First-principles data

When Hg4ZnS5 in R3m (temperature: 300) is calculated with HSE06, the lattice thermal conductivity (LTC) along the highest-LTC direction, HSE06-BTE, 300 K is 1.35 W/m-K, the average lattice thermal conductivity without isotope scattering at room temperature from the Boltzmann transport equation using HSE06 is 1.19 W/m-K, the 4ph share of the total scattering rate of heat-carrying phonons at room temperature (HSE06 phonon BTE) is 39.0 %, the HSE06 BTE mean free path Λ50 at 50% thermal conductivity accumulation at room temperature is 29.2 nm, the aa component of the lattice thermal conductivity tensor at room temperature (phonon Boltzmann equation, DFT-HSE06) is 1.35 W/m-K and the BTE-calculated LTC along the b axis at room temperature using HSE06 is 1.35 W/m-K.
When Ba3 In2 O6 in I4/mmm (temperature: 300) is calculated with HSE06, the lattice thermal conductivity (LTC) along the highest-LTC direction, HSE06-BTE, 300 K is 1.99 W/m-K, the average lattice thermal conductivity without isotope scattering at room temperature from the Boltzmann transport equation using HSE06 is 1.82 W/m-K, the 4ph share of the total scattering rate of heat-carrying phonons at room temperature (HSE06 phonon BTE) is 26.4 %, the HSE06 BTE mean free path Λ50 at 50% thermal conductivity accumulation at room temperature is 3.4 nm, the aa component of the lattice thermal conductivity tensor at room temperature (phonon Boltzmann equation, DFT-HSE06) is 1.99 W/m-K and the BTE-calculated LTC along the b axis at room temperature using HSE06 is 1.99 W/m-K.
We ran HSE06 on O12 Te1 Y6 in R-3 and found that its lattice thermal conductivity (LTC) along the highest-LTC direction, HSE06-BTE, 300 K is 6.87 W/m-K.
When Bi1 Br1 Sb1 Se1 in R-3m (temperature: 300) is calculated with HSE06+D3 (remark: without scattering by electrons, k-mesh untested), the lattice thermal conductivity (LTC) along the highest-LTC direction, HSE06-BTE, 300 K is 3.44 W/m-K, the average lattice thermal conductivity without isotope scattering at room temperature from the Boltzmann transport equation using HSE06 is 2.54 W/m-K, the aa component of the lattice thermal conductivity tensor at room temperature (phonon Boltzmann equation, DFT-HSE06) is 3.44 W/m-K, the BTE-calculated LTC along the b axis at room temperature using HSE06 is 3.44 W/m-K and the lattice thermal cond. κ_latt ∥ c (T = 300 K, HSE06, Boltzmann eq.) is 0.66 W/m-K.